DFT results

HSE gives LiZrSe2 in P-3m1 (uniaxially strained by +0.75% along [0001]) a density of states within about 0.2 eV of the Fermi energy of 0.352 states/eV per atom, an average Fermi velocity of 5.949 10⁵ m/s, a strain energy E_s of 0.309 meV/atom and a longitudinal stress in uniaxial tension (+) or compression (−) of 0.630 GPa. r²SCAN gives SnHf2SiO8 in Immm (remark: without LO-TO splitting) a top zone-centre optical mode of 829 cm-1. GGA-PBEsol predicts that SrCa2SSe2 in Immm (-2.4% biaxial strain in the (001) plane) (remark: without LO-TO splitting) has a top zone-centre optical mode of 256 cm-1. vdW-DF3-opt2 gives HfZrNiSi3 in Amm2 a density of states within about 0.2 eV of the Fermi energy of 0.617 states/eV per atom. DD-r2SCANH predicts that Mg6CdZnO8 in P4/mmm has a calculated lowest direct bandgap of 6.591 eV. vdW-DF2 gives MoN2F4 in P-1 (remark: doubtful: the result may have an error that comes from the set-up or the analysis) a lowest optical phonon frequency at Γ (imaginary shown as negative) of -854.4 cm-1. LAK predicts that La2NbAsO8 in I-4m2 (+1% biaxial strain parallel to (100)) has a calculated lowest direct bandgap of 4.924 eV. GGA-PBEsol predicts that Ga2AlSb3 in I-4m2 (uniaxially strained by +2.4% along [100]) has a V/N of 29.2 Å³ per atom. PET-OMAD-S (machine-learned potential) gives MgTaPt2 in Pmm2 a V/N of 15.8 Å³ per atom. HSE predicts that Fr2CsAgF6 in Fm-3m has a density of states within about 0.2 eV of the Fermi energy of 0.919 states/eV per atom. HSE06+D3 gives Mo2WSe6 in Cm (at 1.5 GPa) a V/N of 19.4 Å³ per atom. LDA gives ScRh3 in P63/mmc a density of states within about 0.2 eV of the Fermi energy of 0.824 states/eV per atom.